Computed values

compound	space group	functional	density [g/cm³]	average nearest-neighbor distance [Å]	lattice constant a [Å]	c-axis lattice parameter [Å]	average of the 12 shortest interatomic distances from the Bi site [Å]	experiment
potassium bismuth titanium oxide (KBiTi2O6)	#123	DFT-PBEsol	6.208	2.096	5.531	3.846	2.702	K0.5Bi0.5TiO3 (alloy, tetragonal, P4mm): density 5.77 g/cm³ (ceramic, 298 K, X-ray density, powder XRD Rietveld)